First-principles data

ordered Sc0.125Al0.875N in #8, point defect Cl_i, ordered alloy, under the most favorable growth conditions for the defect, Δμ_Cl = -2.15 eV relative to the elemental phase by r²SCAN with HSE06 band edges (remark: a lower state may be missing; not converged with the cell's size; the host itself is unstable; the chemical potentials are unsure; not checked against measurements) -> formation energy with Fermi level at valence band top (charge +1) 4.47 eV, formation energy with Fermi level at valence band top (charge -2) 16.60 eV
MgAl2O4 spinel in Fd-3m, Rh on Mg's site, in the growth that favours it most, with chemical potentials relative to the elements of 0 eV for Rh and -4.68 eV for Mg by r²SCAN with HSE06 band edges (remark: not checked against measurements) -> formation energy with Fermi level at valence band top (charge +2) -1.85 eV, formation energy with Fermi level at valence band top (charge +1) -0.24 eV, formation energy with Fermi level at valence band top (charge 0) 2.25 eV, formation energy with Fermi level at valence band top (charge -1) 7.73 eV, formation energy with Fermi level at valence band top (charge -2) 14.53 eV, formation energy with Fermi level in mid gap 2.25 eV
ordered Hf0.5Zr0.5O2 in #4, point defect Na_Zr, ordered alloy, elemental reference states for all atomic chemical potentials by HSE06 (remark: a hybrid suits this metal reservoir poorly; not checked against measurements) -> formation energy with Fermi level at valence band top (charge +1) 10.20 eV
Al7BN8 in Cm, Pt on Al's site, an ordered alloy, on the 4b site with 4 N neighbours at a mean 1.90 Å, with the pure elements as reservoirs by HSE06 (remark: a hybrid suits this metal reservoir poorly; not checked against measurements) -> formation energy with Fermi level at valence band top (charge -2) 12.21 eV, formation energy with Fermi level at valence band top (charge -3) 15.66 eV
orthorhombic Sb2Se3 in Pnma, Al on Sb's site, on the 4c site with 5 Se neighbours at a mean 2.84 Å, in the growth that favours it most, with chemical potentials relative to the elements of -2.1 eV for Al and -0.35 eV for Sb by r²SCAN+rVV10 with HSE06 band edges (remark: not checked against measurements) -> formation energy with Fermi level at valence band top (charge 0) 0.56 eV, formation energy with Fermi level in mid gap 0.56 eV
rhombohedral YOF in R-3m, interstitial Au, with the pure elements as reservoirs by HSE06 (remark: a lower state may be missing; the guest may have taken a host atom's site; not checked against measurements) -> formation energy with Fermi level at valence band top (charge -1) 10.95 eV
rhombohedral BaTiO3, point defect Gd_Ti, dopant-favourable growth limit, (Δμ_Gd, Δμ_Ti) = (-7.72, -8.9) eV with respect to the elements by r²SCAN with HSE06 band edges (remark: the guest's 4f shell is frozen; not checked against measurements) -> formation energy with Fermi level at valence band top (charge +1) 1.17 eV, formation energy with Fermi level at valence band top (charge -1) 2.25 eV, formation energy with Fermi level in mid gap 0.27 eV
ordered In0.125Al0.875N in #8, point defect Pd_In, ordered alloy, Δμ_Pd = -1.53 eV and Δμ_In = 0 eV relative to the elemental phases by r²SCAN with HSE06 band edges (remark: the defect may not keep this charge in a larger cell; an unsure finite-size correction; not checked against measurements) -> formation energy with Fermi level at valence band top (charge +3) 3.34 eV